First-principles data

CsClF2 (R-3m, #166) was studied in r²SCAN+rVV10, where its magnetization M equals 0.00 μB/atom.